First-principles data

compound	symmetry	system	method	remark	result
ZrRh5Si	P4/mmm	neutral Rh(Si) center, supercell size: 28 atoms, reference: pure elements	PBEsol	-	formation energy E_f 4.77 eV
Nb2VSi2	P4/mbm	neutral C(i) center, supercell size: 30 atoms, reference: pure elements	r2SCAN+SOC	-	formation energy E_f 0.05 eV
In2GaAlTe4(100)	I-42m	d_slab = 4.1 Å	N12	-	calculated band gap 0.66 eV
PdCu2(001)	I4/mmm	d_slab = 4.5 Å	LDA	-	N(E) within ~0.2 eV of EF 0.448 states/eV per atom
Ti4Cu3	P6/mmm	-	r2SCAN+SOC	-	formation enthalpy -0.07 eV/atom
PdNi2Ge4	R-3m	Pt substituting for Ni, 1 in 8	rev-vdW-DF2	-	N(E) within ~0.4 eV of EF 0.363 states/eV per atom
TiVGe	I4/mmm	(001) surface, 20.8 Å film	PBEsol+DMFT	-	largest persistent d-electron local moment in the paramagnet 0.403 μ_B; maximum equal-time d-shell moment 1.848 μ_B; effective mass enhancement 1.308
InBiO4	P2/c	neutral V(O) center (next to 2 Bi and 1 In), supercell size: 24 atoms, reference: pure elements	SevenNet-l3i5+D3(BJ) (machine-learned potential)	-	formation energy E_f 1.72 eV
SrCa3Ag4	Pmm2	neutral Sr(Ca) center (site 3 of 3), supercell size: 32 atoms, reference: pure elements	r2SCAN+SOC	doubtful: it includes the strain energy of another functional's geometry	formation energy E_f 0.07 eV
BaCu2Al(010)	Pmmn	d_slab = 13.9 Å	PBEsol	-	E_vac − EF 3.53 eV
YAlO3(001)	Pnma	d_slab = 10.3 Å	optB88-vdW	-	ionization potential (IP) 6.19 eV
B2CS	I-42d	-	HSE06	-	strong-absorption onset (α = 10 μm⁻¹) 5.098 eV; R at 589 nm 20.45 %; real part of the complex refractive index at 589 nm 2.651; absorption index k at 589 nm 0.000; real part of the complex refractive index at 193 nm 3.643; absorption index k at 193 nm 0.504